HSE06 hybrid DFT gives TiAlTa2O8 (I-4) (on the lattice of YAlTa2O8) a total magnetic moment per atom of 0.08 μB per atom. SevenNet-l3i5+D3(BJ) (machine-learned potential) predicts that trigonal Ca6SO2Cl6 (P-31m, No. 162) has a bulk modulus B of 32 GPa.